Calculated properties

crystal; system; theory; remark; result
amorphous InGaZnO_x (In/Ga/Zn molar ratio 1/1/4); "Ga atom (bonded to 4 O; 2.74 Å from the defect) at an O vacancy with one H 3.4 Å away (charge -1; as H on metal; the missing O was bonded to 1 Ga and 2 Zn; the metals nearest to the vacant site are Zn at 1.6 Å, Zn at 1.7 Å, Zn at 2.1 Å, Zn at 2.2 Å and Zn at 3.3 Å)"; HSE06 on r²SCAN geometries; "such values missed their lab check; a learned potential made the glass; it may ionize in a larger cell; metals trap two of the electrons, and in HSE06 such forms are almost never as stable as charge +1; includes a lasting rearrangement of the glass"; NQCC C_Q for Ga-71 9.1 MHz
amorphous In-Ga oxide (In:Ga = 2:1); "Ga atom (bonded to 4 O; 2.15 Å from the defect) at an O vacancy (charge +2; the missing O was bonded to 3 Ga; nearest metals Ga at 2.2 Å, Ga at 2.5 Å, Ga at 2.6 Å, Ga at 2.8 Å and Ga at 3.1 Å)"; HSE06 on r²SCAN geometries; "such values missed their lab check; a learned potential made the glass; the structure isn't a minimum in HSE06"; NQCC C_Q for Ga-71 -15.9 MHz
amorphous indium gallium oxide with an atomic In:Ga ratio of 1:1; Ga atom (bonded to 4 O at 1.83 to 1.89 Å), defect-free, quenched sample 5; r²SCAN with semicore states; "such values missed their lab check; a learned potential made the glass; the sign means little, as η is near 1"; NQCC C_Q for Ga-71 13.0 MHz
amorphous InGaZnO_x (In/Ga/Zn molar ratio 2/1/2); "Ga atom (bonded to 4 O; 3.55 Å from the defect) (the lower in coupling of 2 such) at an O vacancy with one H 2.2 Å away (charge -1; as H on metal; the missing O was bonded to 2 In and 1 Zn; the metals nearest to the vacant site are Zn at 1.7 Å, In at 2.0 Å, In at 2.4 Å, Zn at 2.9 Å and Ga at 3.5 Å)"; HSE06 on r²SCAN geometries; "such values missed their lab check; a learned potential made the glass; metals trap two of the electrons, and in HSE06 such forms are almost never as stable as charge +1"; NQCC C_Q for Ga-71 -20.6 MHz
amorphous indium gallium oxide with an atomic In:Ga ratio of 1:2; "Ga atom (bonded to 4 O; 2.77 Å from the defect) at interstitial H (charge -1; as H on metal; nearest metals Ga at 1.5 Å, Ga at 2.8 Å, Ga at 3.0 Å, Ga at 3.3 Å and In at 3.4 Å)"; LAK on r²SCAN geometries; "such values missed their lab check; a learned potential made the glass; usually not the lowest form at this charge"; NQCC C_Q for Ga-71 20.1 MHz
amorphous Ga-Zn oxide (Ga:Zn = 2:1); Ga atom (bonded to 5 O at 1.82 to 2.10 Å), defect-free, quenched sample 3; LAK on r²SCAN geometries; "such values missed their lab check; a learned potential made the glass; the sign means little, as η is near 1"; NQCC C_Q for Ga-71 15.7 MHz
amorphous InGaZnO_x (In/Ga/Zn molar ratio 1/3/2); "Ga atom (neighbours O at 1.80, 1.85, 1.85 and 1.91 Å; nearest metal Zn at 2.85 Å; 2.08 Å from the defect) at an O vacancy (charge +2; the missing O was bonded to 3 Ga and 1 Zn; nearest metals Ga at 2.1 Å, Ga at 2.3 Å, Ga at 2.3 Å, Zn at 2.4 Å and Ga at 3.0 Å)"; HSE06 on r²SCAN geometries; "such values missed their lab check; a learned potential made the glass; the sign means little, as η is near 1"; "NQCC C_Q for Ga-71 -22.7 MHz; electric field gradient asymmetry parameter 0.94"
amorphous gallium zinc oxide with an atomic Ga:Zn ratio of 5:1; "Ga atom (bonded to 4 O; to 5 O without the defect; 3.89 Å from the defect) at an O vacancy (charge 0; the missing O was bonded to 2 Ga and 1 Zn; nearest metals Zn at 1.6 Å, Ga at 1.7 Å, Ga at 1.7 Å, Ga at 3.2 Å and Ga at 3.7 Å)"; DFT-r2SCAN; "such values missed their lab check; a learned potential made the glass"; "NQCC C_Q for Ga-71 -20.8 MHz; electric field gradient asymmetry parameter 0.56"